Calculated properties

At the DFT (PBEsol) level, Al2GaInSe6 (space group R3, No. 146) (remark: doubtful: it includes the strain energy of another functional's geometry) shows a mixing energy relative to GaAlSe3 and InAlSe3 in the R32 structure of 2.338 meV per atom.